Computed values

methylated amorphous SiO2 (a model of SiOCH), with 2.8 Si-CH3 and 1.4 OH per nm², reaction [C4H10O3P]* + Ru(tmm)(CO)3 → [C4H10O3P]Ru(tmm)(CO)2* + CO (Ru(tmm)(CO)3 = tricarbonyl(trimethylenemethane)ruthenium) at a full inhibitor layer of butylphosphonic acid (bound by BuPO3H2 + OH* → PC4H10O3* + H2O; 0.7 per nm²), 1.45 nm² cell; ωB97M-V//r²SCAN+rVV10 (remark: not checked against measurements; an unconfirmed saddle; one patch of a glass that a learned potential made; the slab may have a lower form); transition-state energy relative to the separated reactants: 1.27 eV; energy barrier with respect to the adsorbed state: 1.91 eV
gas-phase reaction AlCl → Al + Cl; PBE0-D3(BJ) (remark: not checked against measurements); enthalpy of reaction at 298 K: 497.5 kJ mol⁻¹; entropy change on reaction at a temperature of 298 K and a pressure of 1 bar: 102 J/(mol K)
MoSi2-type Hf2Cu; DFT (PBEsol); unit-cell edge length a: 3.139 Å; cell length c: 11.008 Å [experiment: a = 3.17, c = 11.133 Å (MoSi2 type)]
amorphous InGaZnO4 with a low mass density of 5.53 g cm⁻³, O atom (of a hydroxyl; neighbours Ga at 1.94 Å (which has 4 O), Zn at 2.08 Å (4 O), Zn at 2.11 Å (4 O); H at 0.986 Å; 0.99 Å from the defect) at interstitial H (charge +1; as a hydroxyl; nearest metals Zn at 2.5 Å, Ga at 2.5 Å, Zn at 2.5 Å, Ga at 2.7 Å and Zn at 3.0 Å); HSE06 ΔSCF on r²SCAN geometries (remark: a learned potential made the glass; without the cell's charged background, about 0.2 eV higher per unit of positive charge); O 1s core-level binding energy shift relative to the O average in the defect-free film: 2.59 eV
Ta(110) + 3.3 Cl nm⁻² (terrace), etch step *TaCl3 + *Cl → TaCl4(g) (the Ta is an adatom, and takes Cl from the terrace), 1.23 nm^2 surface supercell; transition-state theory on RPBE//r²SCAN+rVV10 (remark: not checked against measurements; a structure isn't fully relaxed; its electronic state is in doubt; the products lie above the transition state); log10 of the rate constant for crossing the barrier (in s⁻¹) at 25 °C: 0.5; log10 of the rate constant for crossing the barrier (in s⁻¹) at 250 °C: 5.9; log10 of the rate constant for crossing the barrier (in s⁻¹) at 600 °C: 8.8
an N dangling bond (backed by three Ga) near the interface of Si3N4 on the polar faces of Al0.25Ga0.75N, 0.9 Å into the Al0.25Ga0.75N from interface 2, the N face, (000-1), of Al0.25Ga0.75N against Si3N4, total charge 0, reaction: N• + H2 → N-H + H; RPBE (remark: one path at one site in one model; the released atom ends up bonded, not free; no saddle lies above both ends; not checked against measurements); E_TS relative to neutral DB + H2(g): 1.20 eV
amorphous In-Zn oxide (In:Zn = 1:1), Zn atom (bonded to 4 O at 1.91 to 2.06 Å), defect-free, quenched sample 4; r²SCAN with semicore states (remark: such values missed their lab check; a learned potential made the glass); QCC C_Q for Zn-67: 23.3 MHz
a free-standing (101) film of 4 cation layers cut from polar orthorhombic (Pca21) HfO2, polar axis c, with 3 H2O taken up on each face and 1 × (H⁺ taken off on the positive face and H⁺ added on the negative face) per 36 Å² cell; HSE06 on r²SCAN+rVV10 geometries (remark: not checked against measurements; sensitive to the arrangement of H; the k-mesh can miss a band edge); ionization energy at the positive polar face: 7.66 eV; ionisation energy I of the surface with negative bound charge: 6.40 eV; E_vac − E_CBM at the positive polar face: 2.13 eV; electron affinity of the negative polar surface: 0.87 eV; computed band gap (counting any surface states): 5.53 eV
the gas-phase dissociative ionization e⁻ + Ga(O)H → GaH⁺ + O + 2 e⁻; CCSD(T)//ωB97X-D3(BJ) (remark: not checked against measurements); thermochemical reaction threshold ΔE(0 K): 12.91 eV
hydrogenated amorphous silicon (a-Si:H) containing 10% hydrogen (H12Si108 supercell), one HF molecule, one cell's bottleneck, ring atoms: 7 Si, center to nearest atom of undisturbed glass: 1.93 Å, shortest contact: H–Si 1.87 Å; PBE0-D3(BJ) on r²SCAN+rVV10 geometries (remark: not checked against measurements; a learned potential made the glass; for the intact gas, which may also react with the glass); permeation barrier (highest point on the lowest-barrier path through the glass, relative to the free gas): 2.64 eV; diffusion activation energy E_D (maximum along the most favourable pathway through the glass, measured from the most stable site): 2.98 eV
gas-phase dissociative ionization e⁻ + SiH2(NHtBu) → SiH2⁺ + NHtBu + 2 e⁻; ωB97M-V//ωB97X-D3(BJ) (remark: not checked against measurements); thermochemical reaction threshold ΔE(0 K): 12.16 eV
amorphous Al2O3 with 7.2 OH/nm², reaction Mo(CO)6 → Mo(CO)5* + CO at a full inhibitor layer of 2,2,6,6-tetramethyl-3,5-heptanedione (enol) (bound by Hthd + OH* → C11H19O2* + H2O; 1.8 per nm²), less one molecule per cell,, simulation cell cross-section 1.11 nm²; r²SCAN+rVV10 (remark: not checked against measurements; one patch of a glass that a learned potential made; the slab has a lower form); transition-state energy relative to the separated reactants: 0.40 eV; energy barrier with respect to the adsorbed state: 1.14 eV; reaction energy to the adsorbed products, relative to the separated reactants: -0.30 eV; reaction energy from the separated reactants to the separated products: -0.06 eV
C2H5_ads → CH3CH_ads + H_ads on aluminum-terminated theta-phase CuAl2(001); harmonic transition-state theory on RPBE//rev-vdW-DF2; 200 °C forward rate constant, log10(k/s⁻¹): -3.3; 300 °C forward rate constant, log10(k/s⁻¹): -0.5; 400 °C forward rate constant, log10(k/s⁻¹): 1.5; log10 of the reverse reaction rate per site in s⁻¹ at unit coverages and 300 °C: 0.7
AlH2(dmap) adsorbed on Al/Ni-terminated NiAl(110), dmap: 1-dimethylamino-2-propoxide; detailed balance with unit sticking on RPBE//rev-vdW-DF2 (remark: the same calculation in rev-vdW-DF2 missed its lab check on binding energies); log10 of the desorption rate constant in s⁻¹ at 200 °C: 9.2; log10 of the desorption rate constant in s⁻¹ at 300 °C: 10.7; log10 of the desorption rate constant in s⁻¹ at 400 °C: 11.8
monoclinic (P21/c) ZrO2 with Ta on 3.12% of the cation sites and N on 1.56% of the anion sites, stress-free, one quasi-random Zr31TaO63N cell; DFT-LDA (remark: not checked against measurements); pseudocubic short-axis length: 5.083 Å; median of the three pseudocubic lattice parameters: 5.173 Å; longest pseudocubic lattice parameter: 5.243 Å
AlH(CH3)I* on Al-terminated Al3Ta(110); r²SCAN+rVV10//rev-vdW-DF2 (remark: the same calculation in rev-vdW-DF2 missed its lab check on binding energies); ΔG of adsorption at 200 °C and a pressure of 10 Pa, harmonic adsorbate model: -0.94 eV; ΔG of adsorption at 300 °C and a pressure of 10 Pa, harmonic adsorbate model: -0.66 eV; ΔG of adsorption at 400 °C and a pressure of 10 Pa, harmonic adsorbate model: -0.39 eV